Calculated properties

With r2SCAN, we obtain for a rhenium atom occupying an aluminum lattice site (ReAl) in ordered Ga$_{0.875}$Al$_{0.125}$As in F$\bar{4}$3m, #216 (chemically ordered alloy) a Bader charge of the Re atom in charge state +1 of 0.49 e and a Bader charge of the Re atom in charge state 0 of 0.41 e.